Calculated properties

Formula & Space group & System & Theory & DOS near E$_{F}$ (about ±0.4 eV) [states/eV per atom] & ΔE vs. the undeformed cell [meV atom⁻¹] & Average in-plane stress (σ$_{xx}$ + σ$_{yy}$)/2 (tensile > 0) [GPa] \\
\hline
Mo$_{3}$P & I$\bar{4}$2m, No. 121 & -2.4% biaxial strain in the (001) plane & r2SCAN & 0.645 & 24.68 & -11.51 \\